Calculated properties

Crystal & System & Theory & Remark & Result \\
\hline
aqueous-phase scission of the indium–phosphorus bond in In(OH)$_2$(H$_2$O)-PH$_2$ (a molecular model for InP) by HBr & pathway with the new ligand coordinating to the metal first, 3 additional explicit waters, preformed etchant complex at 1 mol/L & ωB97M-V/SMD//B3LYP-D4 & this method missed its lab check; includes the metal's uptake of water; the metal may hold too few waters & Gibbs energy change at 25 °C from the separated reactants to the first intermediate (bond uncleaved, metal bearing a new group other than water) -73.2 kJ mol⁻¹; ΔG(TS2, 3 H transfers) vs. separated reactants at 25 °C 22.4 kJ mol⁻¹; Gibbs free energy of the second intermediate (bond intact, new non-water ligand on the metal) relative to the separated reactants at 25 °C -32.4 kJ mol⁻¹ \\
the aqueous cleavage of the Si-Si bond of SiF3-Si(SiH3)(GeH3)2 (a cluster model of SiGe) by F⁻ & 3 further explicit waters, etchant at 1 mol/L, associative path & ωB97M-V/SMD//B3LYP-D4 & this method missed its lab check & ΔG(INT1, adduct) at 25 °C relative to separated reactants -26.8 kJ mol⁻¹; G(TS2) − ΣG(isolated reactants) for the Si–O bond-forming step at 25 °C -4.6 kJ mol⁻¹; ΔG(separated reactants → adduct Int2) at 25 °C -15.9 kJ mol⁻¹; Gibbs energy of the third transition state relative to the separated reactants (Si-Si breaks and H transfer, 25 °C) 21.0 kJ/mol; ΔG(INT3) vs. separated reactants (bond broken, new group on the center, 25 °C) 5.0 kJ mol⁻¹; free energy of the product complex with respect to the isolated reactants at 25 °C -119.2 kJ mol⁻¹ \\
F⁻-mediated splitting of SiF$_3$-Ge(SiH$_3$)$_3$ (SiGe model cluster) at its Si–Ge bond under aqueous conditions & associative attack at 1 molar etchant, with 3 more water molecules included explicitly & ωB97M-V/C-PCM//B3LYP-D4 & this method missed its lab check & ΔG(INT1, adduct) at 25 °C relative to separated reactants -26.9 kJ mol⁻¹; G(TS2) − ΣG(isolated reactants) for the Si–O bond-forming step at 25 °C -16.3 kJ mol⁻¹; ΔG(separated reactants → adduct Int2) at 25 °C -22.1 kJ mol⁻¹; Gibbs free energy of TS3 (Si-Ge bond cleavage) relative to the separated reactants at 25 °C -7.9 kJ mol⁻¹; ΔG(INT3) vs. separated reactants (bond broken, new group on the center, 25 °C) -21.8 kJ mol⁻¹; Gibbs energy of the fourth intermediate relative to the separated reactants, with the bond broken and a new group on the center, 25 °C -14.9 kJ mol⁻¹ \\
In–N bond cleavage in [In(OH)$_3$–NH$_2$]⁻ (a cluster model of InN in alkaline solution) by aqueous HF$_2$⁻ & 3 extra explicit H2O, [etchant] = 1 M, incoming ligand coordinates to the metal first & LC-ωPBE-D3(BJ)/SMD//B3LYP-D4 & this method missed its lab check; continuum solvation is poor at so high a charge; includes the metal's uptake of water; the metal may hold too few waters & Gibbs energy change at 25 °C from the separated reactants to the first intermediate (bond uncleaved, metal bearing a new group other than water) -70.1 kJ mol⁻¹ \\
the aqueous cleavage of the Ge-O bond of GeF3-OSiH3 (a cluster model of SiGe's oxide) by acid hydrolysis with H3O⁺ & 3 further explicit waters, etchant at 1 mol/L, associative path & r²SCAN-D4/SMD//B3LYP-D4 & this method missed its lab check & ΔG(INT1, adduct) at 25 °C relative to separated reactants 11.5 kJ mol⁻¹; G(TS2) − ΣG(isolated reactants) for the Ge–O bond-forming step at 25 °C 13.8 kJ mol⁻¹; ΔG(separated reactants → adduct Int2) at 25 °C -14.2 kJ mol⁻¹; G(TS3, H transfer) − G(isolated reactants) at 25 °C 4.7 kJ mol⁻¹; ΔG(INT3, adduct) vs. separated reactants at 25 °C -11.4 kJ mol⁻¹; ΔG$_{IM4}$ relative to the sum of the isolated reactants (adduct, T = 25 °C) -5.8 kJ mol⁻¹ \\
reaction of the F⁻ anion with the silicon nitride model compound SiF$_3$-N(SiH$_3$)$_2$ to break the Si–N bond under aqueous conditions & associative attack at 1 molar etchant, with 2 more water molecules included explicitly & ωB97M-V/SMD//B3LYP-D4 & this method missed its lab check & ΔG(INT1, adduct) at 25 °C relative to separated reactants -48.5 kJ mol⁻¹; G(TS2) − ΣG(isolated reactants) for the Si–O bond-forming step at 25 °C -25.0 kJ mol⁻¹; ΔG(separated reactants → adduct Int2) at 25 °C -30.9 kJ mol⁻¹; Gibbs free energy of TS3 (2 H transfers) relative to the separated reactants at 25 °C 10.6 kJ mol⁻¹; ΔG(INT3, adduct) vs. separated reactants at 25 °C -50.9 kJ mol⁻¹; free energy of the Si–N bond-breaking transition state TS4 relative to the isolated reactants at 25 °C -47.9 kJ mol⁻¹ \\